Simulation summary

Compound  Space group  Case  Theory  Remark  Result
InAsO3  R3m, No. 160  -  r2SCAN  -  mean atomic volume 15.6 Å^3/atom
InCrF4  C2/m  at 300 K  r2SCAN+U+rVV10  -  50% thermal conductivity accumulation frequency at 100 nm grain size 97 cm^-1; 90% thermal conductivity accumulation frequency at 100 nm grain size 482 cm^-1
Tl2PbZrSe4  C2/c  -  r2SCAN with spin–orbit coupling  The undoped crystal's own electrons and holes change the coefficient by 10 μV/K or more up to 10¹⁸ per cm³ at 900 K, and the second set's often at heavier doping and lower temperature too. Those values hang on the gap, and on giving electrons and holes the same relaxation time. r2SCAN usually makes a gap too narrow. HSE06 gives these bands a gap of 0.82 eV  intrinsic σ/τ along the most conductive axis at 300 K 5.5e-06 ×10¹⁸ per Ω m s; intrinsic σ/τ along the most conductive axis at 600 K 0.0074 ×10¹⁸ per Ω m s; intrinsic σ/τ along the most conductive axis at 900 K 0.11 ×10¹⁸ per Ω m s; electrical conductivity divided by relaxation time (undoped, second-best conducting axis, 300 K) 3.2e-06 ×10¹⁸ per Ω m s; electrical conductivity divided by relaxation time (undoped, second-best conducting axis, 600 K) 0.0042 ×10¹⁸ per Ω m s; electrical conductivity divided by relaxation time (undoped, second-best conducting axis, 900 K) 0.059 ×10¹⁸ per Ω m s
CuScS2  C2/m, No. 12  temperature: 600 K  r2SCAN  -  cubic force at classical thermal amplitudes (% of harmonic) 30; % of heat-carrying phonon scattering from 4ph processes 21; tunnelling contribution as a percentage of thermal conductivity 18
RbSr4(BO3)3  Ama2, No. 40  CB electrons  r2SCAN with spin–orbit coupling  -  thermoelectric power (TEP) at 900 K with doping of 1e+18 per cubic centimetre -545 μV K⁻¹; thermoelectric power (TEP) at 900 K with doping of 1e+19 per cubic centimetre -348 μV K⁻¹; thermoelectric power (TEP) at 900 K with doping of 1e+20 per cubic centimetre -165 μV K⁻¹
half-Heusler ScNiSb  -  -  r2SCAN  -  maximum longitudinal piezoelectric stress coefficient 0.04 C/m²; max. longitudinal piezo coefficient d 0.3 pC/N; highest shear-mode piezoelectric charge coefficient 0.5 pC/N; magnitude of d_h 0.0 pC/N; maximum longitudinal piezoelectric voltage coefficient 1.6 mV m/N; max. coupling kt² 0.0 %
Sr4SnS5  I4, No. 79  -  r2SCAN+rVV10  -  high-frequency edge of the phonon DOS 290 cm^-1; frequency of the highest longitudinal optical (LO) mode at the Γ point 290 cm^-1; first moment of the normalized phonon density of states 155 cm^-1; Θ_D from the first moment of the phonon DOS 297 K; largest phonon band gap 0 cm^-1; zero-point energy 28.7 meV atom⁻¹
BaTb2S4  Pnma, No. 62  -  r2SCAN+rVV10  -  one-dimensional rms displacement of Ba atoms at 0 K 0.038 Å; one-dimensional rms displacement of Tb atoms at 0 K 0.035 Å; one-dimensional rms displacement of S atoms at 0 K 0.052 Å